Calculated properties

We ran HSE06 on Ta substituting for vanadium (4-fold site) in Sc2VO5 (I-4, No. 82) (1 of 5 replaced) (remark: doubtful) and found that its theoretical widest band gap in the vicinity of the Fermi level is 1.850 eV. We ran TM on Br substituting for P (next to 3 Hf and 3 Zr) in HfZr3Sb2P2 (P3m1, No. 156) (1 of 8 replaced) and found that its substitutional energy is 2.63 eV. When S substituting for Se (site 8 of 8) in ordered In0.625Ga0.375Se (Pm, No. 6) (1 of 16 replaced) is calculated with r2SCAN+D3(BJ), the substitutional energy is -0.24 eV. We ran LDA on the (110) surface of TlCuZrSe3 (Cmcm) (3.7 Å film) and found that its valence band maximum below the vacuum level is 4.70 eV. When Y substituting for Lu in SrLuCuSe3 (Cmcm, No. 63) (1 of 6 replaced) is calculated with r2SCAN, the theoretical widest band gap in the vicinity of the Fermi level is 1.369 eV and the theoretical energy separation between the highest filled and lowest empty states is 1.369 eV. When GdInO3 (Pnma) is calculated with PBEsol, the maximum local spin moment is 6.853 Bohr magnetons. When the (110) TiTaMn surface (I4mm, No. 107) (10.7 Å thin film) is calculated with HISS, the theoretical bandgap energy is 0.00 eV. We ran HISS on Lu2Au2In (P4/mbm, No. 127) and found that its theoretical bandgap energy is 0.00 eV. We ran PET-OMAD-S (machine-learned potential) on Y3Rh2Sn (P4/mmm) and found that its lowest zone-center optical phonon frequency (negative if imaginary) is 58.78 cm⁻¹. We ran r2SCAN on ScVO3 (Pnma) and found that its maximum local spin moment is 1.591 Bohr magnetons. We ran r2SCAN+D3(BJ) on a sheet of CrS2 (R3m) (3 layers) and found that its theoretical Eg^dir is 0.890 eV. We ran TASK on the (100) HgZn2SSe2 surface (I-4m2, No. 119) (4.0 Å thin film) and found that its valence band maximum below the vacuum level is 5.50 eV. When NbN (I4_1md, No. 109) is calculated with r2SCAN, the theoretical bandgap energy is 0.50 eV. As measured, NbN (δ, cubic, Fm-3m) has a band gap of 0 eV (a metal, no gap). When Mg substituting for In in Ag5In (R3m, No. 160) (1 of 4 replaced) is calculated with r2SCAN (remark: doubtful), the substitutional energy is -0.62 eV. When Sc4Pt2AuAg (R-3m) is calculated with LDA, the electronic density of states near the Fermi level (within about 0.4 eV) is 0.773 states/eV per atom. We ran RPA@r2SCAN on IrPt3B8 (Fmm2, No. 42) (remark: doubtful: the cell and its end members may not have kept one structure) and found that its energy relative to the composition-weighted average of IrB2 and PtB2 in their Pmmn forms is 8.832 meV per atom. When the (101) surface of Ta5W4Zn (P4/mmm) (6.3 Å film) is calculated with r2SCAN+SOC, the electronic density of states near the Fermi level (within about 0.2 eV) is 0.784 states/eV per atom. We ran rVV10 on Hf3Se4Te2 (C2/m, No. 12) and found that its electronic density of states near the Fermi level (within about 0.4 eV) is 0.172 states/eV per atom. We ran HSE06+D3 on RhSbSe4 (C2/m, No. 12) and found that its average interlayer spacing is 5.946 Å. We ran r2SCAN on the (010) surface of Pb4SnS2Se3 (Cm) (8.5 Å film) and found that its surface energy σ is 0.24 J m⁻². We ran PET-OMat-S (machine-learned potential) on Zn2SiGeP3Sb (P1, No. 1) and found that its shear sound speed (polycrystalline) is 3.183 km s⁻¹ and its elastic Debye temperature θD is 375.5 K. When the (001) LaAs2 surface (P2_1/c, No. 14) (5.1 Å thin film) is calculated with LDA, the theoretical bandgap energy is 0.00 eV. We ran r2SCAN on Al substituting for In (site 1 of 8) in In4P3Sb (P1) (1 in 16) and found that its substitutional energy is -0.37 eV. We ran r2SCAN on Zn2TaN3 (Cmc21) and found that its volume is 12.6 Å^3/atom.